Within HSE06 with spin-orbit coupling where it matters, at 300 K, HgGaF₅ [#15] (carriers: electrons) is found to have a HSE06 electron DOS mass of 0.48 mₑ. AlNbO3 [Pca21] was studied in r2SCAN, where its bulk modulus B equals 163 GPa. Within rev-vdW-DF2, hexagonal Ge₂Sb₂Te₅ is found to have a calculated E_gap of 0.2 eV. Experimentally, it has an optical gap of 0.5 eV (hexagonal). Ti₄NbO₅ [#123] was studied in r2SCAN, where its cell volume per atom equals 11 Å^3/atom. CuPd₃O₄ [#58] was studied in r2SCAN+U, where its density equals 7.69 g/cc and its energy relative to competing phases equals 3 meV per atom. LiAlC [#216] (carriers: electrons) was studied in PBEsol, with the gap widened to HSE06's, where its ion-clamped dielectric constant (E_g increased to the HSE06 value) equals 6.5 and its ε_static (E_g widened to the HSE06 value) equals 11.7. Within r2SCAN, Sn₄WO₁₁ [#2] is found to have a rigidity modulus of 83 GPa and an E-modulus of 214 GPa. a Re₆OsIr(101̄1) slab [#164] was studied in r2SCAN, where its surface energy per unit area equals 3.6 J/m². a HfTa₄As₅(101̄1) slab [#160] was studied in r2SCAN+rVV10, where its surface energy per unit area equals 1.5 J/m². PbSnTeSe [#160] was studied in HSE06+D3, where its calculated minimum direct band gap equals 0.24 eV, its density equals 7.61 g/cc and its energy relative to competing phases equals 29 meV per atom. Within strained cells' levels (r2SCAN, without spin-orbit coupling), SnAs₂ [#55] (temperature: 900, bands: hse06, carriers: holes, doping: 19) is found to have a valence-band deformation potential of 1.8 eV. an ordered Mg₀.₅Zn₀.₅Sb₂(100) slab [#22] was studied in r2SCAN+rVV10, where its surface energy per unit area equals 0.5 J/m². AgBS₂ [#46] was studied in r2SCAN, where its EPC constant λ at a p-type doping level of 0.1 holes/atom (r2SCAN) equals 0.34, its ω_log (r2SCAN, 0.1 holes/atom) equals 13.9 meV, its r2SCAN-based critical temperature for superconductivity in anisotropic theory under p-type doping of 0.1 holes per atom equals 0.2 K and its SC transition temperature (r2SCAN, hole-doped, 0.1 h⁺/atom) equals 0.2 K. Within r2SCAN, CoO2 [P42/mnm] is found to have a net magnetic moment μ of 0.3 μB per atom. LuCuO₂ [#194] was studied in r2SCAN, with a core hole, where its average O 1s core-electron binding energy (CEBE) in the core-hole approach equals 529.58 eV and its maximum O 1s BE difference between sites equals 0.00 eV. Within G0W0 from r2SCAN, Hf(CN₂)₂ [#224] is found to have a G₀W₀ onset energy for fast impact ionization by hot electrons of 9.4 eV, a G0W0 onset of fast hole-initiated impact ionisation of 16.4 eV, a one-shot GW lifetime of electrons 15 eV above the bottom of the conduction band of 1.75 fs and a calculated G₀W₀ bandgap E_g entering the impact ionisation rates of 5.43 eV.